Simulation summary

amorphous mixed oxide of indium, gallium and zinc in the atomic proportions 1:4:1, O atom (bonded to 2 Ga and 1 Zn; 3.68 Å from the defect) at an O vacancy (charge +2; the missing O was bonded to 2 Ga and 1 Zn; nearest metals Zn at 2.0 Å, Ga at 2.3 Å, Ga at 2.6 Å, In at 3.0 Å and Ga at 3.7 Å)
functional: LAK on r2SCAN geometries
remark: such values missed their lab check; a learned potential made the glass; includes a lasting rearrangement of the glass
¹⁷O quadrupolar coupling constant C_Q: 4.98 MHz

amorphous mixed oxide of indium, gallium and zinc in the atomic proportions 3:2:1, O atom (bonded to 1 In, 1 Ga and 1 Zn at 1.83 to 2.15 Å), pristine, quenched model 3
functional: HSE06 on r2SCAN geometries
remark: such values missed their lab check; a learned potential made the glass
¹⁷O quadrupolar coupling constant C_Q: 4.89 MHz

amorphous In-Ga-O with In:Ga = 1:2, O atom (neighbours Ga at 1.91 Å (which has 4 O), Ga at 1.93 Å (5 O), In at 2.05 Å (5 O); 1.44 Å from the defect) at an O vacancy (charge +2; the missing O was bonded to 1 In and 2 Ga; nearest metals Ga at 1.7 Å, Ga at 2.0 Å, In at 2.5 Å, Ga at 3.0 Å and Ga at 3.0 Å)
functional: HSE06 on r2SCAN geometries
remark: such values missed their lab check; a learned potential made the glass
¹⁷O quadrupolar coupling constant C_Q: 6.31 MHz
electric-field-gradient (EFG) asymmetry η: 0.59